## HNMe2 adsorbed on hydroxylated bixbyite In2O3(111), with 3.4 bridging OH per nm², adsorbed without dissociation, 0.56/nm²
r²SCAN+rVV10 results
closest bonding distance of adsorbate N to surface In: 2.35 Å
shortest donor-H-to-acceptor distance in N-H···O hydrogen bonds from the adsorbate: 1.92 Å
largest-magnitude change in C-N bond length on adsorption (signed): 0.017 Å
largest-magnitude change in N-H bond length on adsorption (signed): 0.017 Å

## SiMe3(NHSiMe3) adsorbed on bare InP(110), adsorbed without dissociation, 0.68/nm²
r²SCAN+rVV10 results
closest bonding distance of adsorbate N to surface In: 2.50 Å
largest-magnitude change in Si-N bond length on adsorption (signed): 0.078 Å
largest-magnitude change in N-H bond length on adsorption (signed): 0.017 Å